Formula; Symmetry; Functional; Result
InNaTe2; I4/mcm, no. 140; r2SCAN+rVV10; ΔEf -0.73 eV per atom
OsTcWSc; Pmma, no. 51; r²SCAN; "r2SCAN electron-phonon resistivity at 300 K in the lowest-resistivity direction 6.41 micro-ohm cm; resistivity ratio of the least conductive to the most conductive direction at the r2SCAN level 1.46; phonon-limited resistivity at 77 K from the Ziman formula (r2SCAN) 0.99 micro-ohm cm; temperature coefficient of resistivity (TCR) due to electron-phonon scattering at 300 K, calculated with r2SCAN 0.371 % per K; r2SCAN Drude scattering time τ at 300 K 34.1 fs; plasma energy ħω_p (r2SCAN) 4.45 eV"
Ba3Cd; Cmcm; r²SCAN; "maximum on-site magnetic moment 0.22 Bohr magnetons; net magnetization 0.04 T; magnitude of the spin polarization at the Fermi level 27 %"
Sc2CaO4; Pnma, no. 62; r²SCAN; CBM effective mass 1.05 m_e